With DD-PBE0 on HSE06 geometries, we obtain for N on B's site next to a vacancy of B in h-BN (space group P63/mmc) (at the measured lattice, charge 0, spin 1/2, about Cs symmetry, nucleus: N with 3 B at 1.44 to 1.49 Å, 2.46 Å from the atom with the most spin) (remark: the sign means little, as η is near 1) a quadrupole coupling eQVzz/h of ¹⁴N of 0.24 MHz.

Calculations on the reaction Ru(PhEt)(chd)* → Ru(chd)* + PhEt* on Ru(10-15) precovered with 5.9 NH per nm² (1.69 nm² cell, PhEt: ethylbenzene, chd: 1,3-cyclohexadiene) with harmonic transition-state theory on RPBE//rev-vdW-DF2 (remark: the layer rearranges into a higher form than its reference, and a lower one may exist; the search may have missed a lower arrangement of the layer; may be too fast, as any rise to the separated fragments isn't counted) yield a log10 of the reaction probability per collision from the gas (300 °C, if the layer doesn't block it) of -15.8.

With harmonic transition-state theory on RPBE//rev-vdW-DF2, we obtain for CoSi<sub>2</sub>(110), Co/Si-terminated: cyclo[C(CCH<sub>3</sub>)CHCHCHCH]* → cyclo[C(CCH<sub>2</sub>)CHCHCHCH]* + H* a log10 of the backward rate constant in s⁻¹ (300 °C, per site at unit coverages) of 10.8.

With DFT-r2SCAN, we obtain for an O atom (neighbours Ga at 1.83 Å (which has 4 O), Ga at 2.01 Å (6 O), In at 2.11 Å (5 O)) in amorphous oxide of In and Ga in the atomic ratio 1:1 (quenched, defect-free, sample ID 5) (remark: not checked against measurements; a learned potential made the glass) an initial-state O 1s binding-energy shift (relative to its element's mean in the defect-free film) of -0.26 eV.

Calculations on the aqueous cleavage of the Si-N bond of Si(OH)3-NHSiH3 (a cluster model of silicon nitride) by OH⁻ (6 further explicit waters, etchant at 1 mol/L, associative path) with ωB97M-V/C-PCM//B3LYP-D4 (remark: this method missed its lab check) yield a Gibbs energy of the reactant complex relative to the separated reactants (25 °C) of -20.6 kJ/mol, a Gibbs energy of the first transition state relative to the separated reactants (Si-O forms and 2 H transfers, 25 °C) of 37.2 kJ/mol, a Gibbs energy of the first intermediate relative to the separated reactants (adduct, 25 °C) of 13.1 kJ/mol, a Gibbs energy of the second transition state relative to the separated reactants (2 H transfers, 25 °C) of 42.8 kJ/mol, a Gibbs energy of the second intermediate relative to the separated reactants (adduct, 25 °C) of 22.9 kJ/mol and a Gibbs energy of the product complex relative to the separated reactants (25 °C) of -44.2 kJ/mol.

Calculations on an ordered monolayer of the thiol C11H22S (R-SH → RS* + H*, R = undec-10-enyl, H* on a surface anion) on bare monoclinic HfO<sub>2</sub>(001) substrate (areal density 3.79 nm⁻², 1-molecule supercell) with r2SCAN+rVV10 on rev-vdW-DF2 geometries (remark: not checked against measurements; the surface may rebuild to a lower form) yield a reaction energy per molecule (from the uncoated surface and the gas, negative if favourable) of -2.59 eV.

Calculations on the reaction AsH2* + H* → AsH* + H2(g) (elimination from an adsorbed fragment; the group's H leaves with the other site's H) at two bonded surface atoms (Ge-AsH2 and Ge-H) on otherwise hydrogen-terminated Si(110) surface (simulation cell of area 1.25 nm²) with HSE06-D3(BJ)//r2SCAN+rVV10 (remark: its k-points omit Γ, so the gap may be too wide) yield a calculated gap of the thin slab with its surface states (before the step) of 2.47 eV, a highest occupied level of the slab (before the step, relative to vacuum) of -5.54 eV, a lowest unoccupied level of the slab (before the step, relative to vacuum) of -3.07 eV and a calculated gap of the thin slab with its surface states (at the transition state) of 1.50 eV.

With transition-state theory on HSE06-D3(BJ)//r2SCAN+rVV10, we obtain for the reaction S-H* + SiH3(NiPr2) → S-SiH3* + HNiPr2 (first ligand exchange) on zinc-blende ZnS(110), with one H2S for each top Zn, a third of them split into SH and H (1.22 nm² cell) (remark: r2SCAN+rVV10 missed its lab check on barriers; a barrierless path may exist; a lower path may exist; the products lie above the transition state; the reference surface relaxed to a lower form) a log10 of the rate constant of crossing the barrier in s⁻¹ (from the adsorbed state, 100 °C) of 6.4, a log10 of the rate constant of crossing the barrier in s⁻¹ (from the adsorbed state, 200 °C) of 7.6, a log10 of the rate constant of crossing the barrier in s⁻¹ (from the adsorbed state, 300 °C) of 8.4 and a log10 of the rate constant of crossing the barrier in s⁻¹ (from the adsorbed state, 400 °C) of 8.9.

With r2SCAN+rVV10, we obtain for one adsorbed Cr atom on an Cu(110) substrate (remark: this method missed its lab check on barriers) a hopping diffusion barrier in the easiest direction of 0.166 eV, a hopping diffusion barrier in the second easiest direction of 1.096 eV and a barrier for exchange with a surface atom of 0.320 eV.

With rev-vdW-DF2//r2SCAN+rVV10, we obtain for the ligand transfer F* + CCl4 → Cl* + CFCl3, which hands Cl to a top In atom (originally bonded to 6 F) on InF3(01-12) (1.17 nm² cell) (remark: r2SCAN+rVV10 missed its lab check on barriers; the saddle may be that of another motion) an activation barrier (from the adsorbed state) of 0.97 eV, a transition-state energy (relative to the separated reactants) of 0.67 eV and a reverse barrier (from the adsorbed products) of 1.09 eV.

With DFT-HSE06, we obtain for Hf on Si's site next to Sn on Si's site in α-quartz SiO2 (space group P3221) (charge +1, spin 1/2, about C1 symmetry, nucleus: O with 1 Si at 1.62 Å and 1 Hf at 1.92 Å, 2.56 Å from the atom with the most spin) a principal ¹⁷O hyperfine value (smallest in size) of -6.92 MHz, a principal ¹⁷O hyperfine value (middle in size) of -7.26 MHz, a principal ¹⁷O hyperfine value (largest in size) of -30.5 MHz and a core-polarization part of the isotropic ¹⁷O hyperfine coupling of 6.19 MHz.

Calculations on interstitial Ca in A-La<sub>2</sub>O<sub>3</sub> (at the global minimum of its migration energy profile) with DFT-PBEsol (remark: not checked against measurements) yield a relaxation volume (charge +2, Fermi level at the valence band top) of 13.4 Å³ and a relaxation volume (charge +2, Fermi level at the conduction band bottom) of 14.1 Å³.

Calculations on the reaction NH2(surface) + HBr(g) → Br(surface) + NH3(g) on AlN(10-10) with 2.2 × 10¹⁴ NH<sub>2</sub> cm⁻² replaced by Br, starting from one NH<sub>2</sub> per top Al and one H per top N (cell area 0.93 nm²) with RPBE//r2SCAN+rVV10 (remark: not checked against measurements) yield a mean reaction energy (from zero up to this coverage) of -0.83 eV and a mean reaction energy (from 1.1 per nm² up to this coverage) of -0.81 eV.

With DFT-r2SCAN, we obtain for a Zn atom (bonded to 4 O; 3.31 Å from the defect) at an O vacancy (charge 0; the missing O was bonded to 1 Ga and 3 Zn; nearest metals Ga at 1.4 Å, Zn at 1.6 Å, Zn at 2.2 Å, Zn at 2.3 Å and Zn at 3.2 Å) in amorphous oxide of Ga and Zn in the atomic ratio 1:2 (remark: not checked against measurements; a learned potential made the glass; with the core hole its sign may differ) an initial-state Zn 1s binding-energy shift (relative to its element's mean in the defect-free film) of 0.11 eV and an initial-state Zn 1s binding-energy shift (relative to the same atom without the defect) of 0.05 eV.

With r2SCAN on r2SCAN+rVV10 geometries, we obtain for the reaction W-O + NH3 → W-NH2 + H-O of one molecule with one W-O bond in amorphous WO3 (at one 1.93 Å bond picked as typical, with the attacked W bonded to 6 O, and the leaving O to 2 W at an angle of 109° to the bond) (remark: the same calculation in r2SCAN+rVV10 missed its lab check on reaction energies; a learned potential made the glass; its cells are open ones, with large voids; the search is unsure in glasses with a metal; the attacked bond doesn't fully break) a reaction energy (from the free gas and the empty glass, negative if favourable) of 0.28 eV.

Calculations on an O atom (bonded to 1 Si at 1.64 Å and 1 As at 1.83 Å with an angle of 110°; bonded to the added As; 0.9 Å into the amorphous Si3N4 from the interface) at a Si dangling bond (backed by two N and one O) with As in place of the Si (charge -1; spin moment 1 μB; 0.1 Å into the amorphous Si3N4 from the interface) in a stack of SiO2 on Si3N4 with PBEsol ΔSCF on HSE06 geometries (remark: atoms' shifts narrowly missed their lab check; one small model of the interface; the mean of any spin-split line) yield a core-level O 1s binding-energy shift (relative to the same atom without the defect) of -1.49 eV.

Calculations on polar orthorhombic ZrO<sub>2</sub> (Pca2₁) with N on 3.12% of anion sites, charge-compensated by vacancies on 1.56% of O sites ((111) film at +2% biaxial strain (Zr<sub>32</sub>O<sub>61</sub>N<sub>2</sub> cell), homogeneous polar-to-reversed-polar path via tetragonal symmetry) with r2SCAN+rVV10 (remark: the tetragonal structure is distorted) yield a volume per cation site (at the transition state) of 34.51 Å³ and a calculated band gap (at the transition state) of 3.82 eV.

Calculations on tetragonal (P42/nmc) HfO2 with Ca on 3.12% of the cation sites and W on 3.12% of the cation sites (stress-free, one quasi-random Hf30CaWO64 cell) with r2SCAN+rVV10 yield a mean Bader charge of Ca of 1.59 e, a mean Bader charge of Hf of 2.74 e, a mean Bader charge of W of 3.10 e and a mean Bader charge of O of -1.36 e.

With LC-ωPBE-D3(BJ)/SMD//B3LYP-D4 with no outer waters and a literature proton hydration energy, we obtain for the formation of neutral [Pd(CH<sub>2</sub>N<sub>5</sub>)(OH)(H<sub>2</sub>O)<sub>2</sub>] and H⁺ from the [Pd(CH<sub>3</sub>N<sub>5</sub>)(OH)(H<sub>2</sub>O)<sub>2</sub>]⁺ cation in water (ligand, in any protonation state: 5-aminotetrazolate) (remark: the same calculation in ωB97M-V/SMD missed its lab check; the method's mean absolute error on like measurements is 4.1 log units) a pKa at 25 °C of 5.7.

With DFT-r2SCAN, we obtain for a pair made of Si on the Al site and interstitial H in α-Al<sub>2</sub>O<sub>3</sub> (space group #167) (total spin moment of 1 μB in the -1 charge state and 0 μB in the -2 charge state, with a metastable structure in the -1 charge state) (remark: it has rearranged away from the named sites; this method missed its lab check) a transition level above valence band (-1/-2) of 5.77 eV and a transition level below conduction band (-1/-2) of 1.38 eV.

Calculations on a 3-atom Co cluster on Si(100)-(2×1), with one Cl on each dimer atom (lowest form found, including any reaction with the surface) with r2SCAN+rVV10 (remark: this method missed its lab check; an atom lies within the surface; the lowest form lies wholly beneath the top layer; it reacts with the surface, and a lower structure may well be missing; the reference is hcp Co, though this method puts fcc lower) yield an energy per atom relative to the bulk metal of 0.90 eV.

With harmonic transition-state theory on rev-vdW-DF2, we obtain for TiBr<sub>4</sub>(ads) → TiBr<sub>3</sub>(ads) + Br(ads) on Al-terminated Al<sub>3</sub>Ti(110), CH<sub>3</sub>CH(CH<sub>2</sub>)CH<sub>3</sub>-precovered at 3.6 nm⁻² (A = 1.4 nm²) (remark: this method missed its lab check on clean surfaces' barriers; the layer rearranges into a higher form than its reference, and a lower one may exist; may be too fast, as any rise to the separated fragments isn't counted) a log10 of the reaction probability per collision from the gas (300 °C, if the layer doesn't block it) of -8.8.

Calculations on diffusion of Al within the plane of the Σ3 (111)/[1-10] symmetric tilt GB of FCC Rh with RPBE (remark: the same calculation in r2SCAN missed its lab check) yield an activation energy including any defect formation (along [1-10]) of 3.02 eV, an activation energy including any defect formation (along [11-2]) of 3.02 eV, an activation energy in the easiest direction minus the bulk's of -0.18 eV and an activation energy in the easiest direction minus the bulk's, plus the segregation energy of -0.25 eV.

With r2SCAN+rVV10, we obtain for the band of the symmetric N-H stretch of NH2 bonded to Si (2 modes per cell) at the reacting site before the step N-H* + HfCl4 → N-HfCl3* + HCl on amorphous Si<sub>3</sub>N<sub>4</sub> with 4.3 NH<sub>2</sub>/nm² and 4.3 NH/nm² (simulation cell of 1.2 nm²) (remark: not checked against measurements; one small patch, and a learned potential made the glass) an infrared intensity (per cell, field normal to the surface) of 4.8 km/mol.